Computed values

Within optB88-vdW//rev-vdW-DF2, the elementary step (CH3)3CNH2* → CH3C(CH2)(CH3)NH2* + H* on CH2CHCH2-covered Rh(111) with 3.0 preadsorbed CH2CHCH2 per nm² (slab area 1.01 × 10⁻¹⁴ cm² per cell) (remark: the same calculation in rev-vdW-DF2 missed its lab check on clean surfaces' barriers) is found to have a change in transition-state energy from the clean surface, with both energies relative to the gas of 0.98 eV.
Within optB88-vdW//rev-vdW-DF2, the reaction Ir(MeCp)(cod)* → Ir(MeCp)* + cod* on Ir(211) precovered with 7.7 O per nm² (1.82 nm² cell, cod: 1,5-cyclooctadiene) (remark: the same calculation in rev-vdW-DF2 missed its lab check on clean surfaces' barriers; DFT didn't follow the whole path; it binds differently on the clean surface; the clean surface's value is doubtful) is found to have a change in transition-state energy from the clean surface, with both energies relative to the gas of 1.86 eV.
the surface reaction CH3CH(CH3)OH* → CH3CH(CH2)OH* + H* on the (0001) face of ruthenium at an initial methylcyclopentadienyl (MeCp) coverage of 1.9 nm⁻² (slab area 1.59 × 10⁻¹⁴ cm² per cell) was studied in r2SCAN+rVV10//rev-vdW-DF2 (remark: the same calculation in rev-vdW-DF2 missed its lab check on clean surfaces' barriers; the clean surface's cell may differ in width), where its change in transition-state energy from the clean surface, with both energies relative to the gas equals 0.32 eV.
the reaction Mo(CH2CHCH2)Cp(CO)2* → Mo(cyclo[CCHCHCHCH])(CH2CHCH2)(CO)2* + H* on Mo(321) precovered with 10.8 H per nm² (slab area 1.67 × 10⁻¹⁴ cm² per cell) was studied in RPBE//rev-vdW-DF2 (remark: the barrier may be too high, as the path starts above the reactants' lowest state; the barrier may be too low, as DFT didn't follow the whole path; the clean surface was searched harder than the layer), where its change in transition-state energy from the clean surface, with both energies relative to the gas equals 2.44 eV.